Simulation summary

GaIn₂Te₃ in C2/m, No. 12, (100) slab, film 19.2 angstroms in thickness; r2SCAN meta-GGA; mean distance to the nearest neighbour: 2.950 Å; distance between the film's outermost nuclei: 18.07 Å; shortest distance between two atoms: 2.666 Å
GaCo₂Zr₅ in I4/mcm, No. 140, gallium-site cadmium, substitution level 1/4; r2SCAN meta-GGA; density of states within about 0.4 eV of the Fermi level: 1.040 states/eV per atom
wurtz-stannite copper cadmium tin sulphide, sulfur-site bromine (site 1 of 3), substitution level 1/16; HSE06 hybrid DFT (remark: doubtful); calculated widest gap near the Fermi level: 0.428 eV [lab value: undoped Cu2CdSnS4 (stannite, I-42m): band gap 1.24 eV (300 K, direct, average or recommended value)]
Sc2RuCo in P4/mmm; r2SCAN meta-GGA (remark: doubtful); mean Fermi velocity: 5.113 10⁵ m/s
CuSe2 in P63/mmc; HSE06 hybrid DFT; density of states within about 0.2 eV of the Fermi level: 0.408 states/eV per atom
MgZrNi2 in Fm-3m, (110) surface, 8.7 Å film; r2SCAN meta-GGA; density of states within about 0.2 eV of the Fermi level: 0.675 states/eV per atom
ε-diindium trisulfide, indium-site arsenic, substitution level 1/12; N12; calculated widest gap near the Fermi level: 0.923 eV; calculated gap between filled and empty levels: 0.923 eV [lab value: undoped In2S3 (β, I41/amd): band gap 2.0 eV]
Tc₂NaKCl₁₂ in R3̄m, No. 166; r2SCAN meta-GGA; density: 2.788 g/cm³; mean distance to the nearest neighbour: 2.421 Å; lattice constant a: 9.182 Å; lattice constant c: 16.72 Å; mean distance from K to its 12 nearest neighbours: 3.606 Å; mean distance from Na to its 12 nearest neighbours: 3.258 Å
In₃As₂Sb in Cmc2₁, No. 36, (110) slab, film 8.6 angstroms in thickness; DFT (PBEsol); ionization potential: 4.95 eV
La4Al3InSe8 in Cm; DFT (PBEsol); energy of mixing from LaInSe2 and LaAlSe2 in the Pmc21 structure: 1.776 meV/atom
Ti₂HfScSb₂ in I4mm, No. 107, (100) slab, film 7.9 angstroms in thickness; r2SCAN meta-GGA; density of states within about 0.2 eV of the Fermi level: 1.228 states/eV per atom
AlPt₃ in I4/mcm, No. 140, aluminum-site niobium, with 25% niobium; r2SCAN meta-GGA (remark: doubtful: the cell's symmetry or starting geometry may have kept it from a lower structure); density of states within about 0.4 eV of the Fermi level: 0.468 states/eV per atom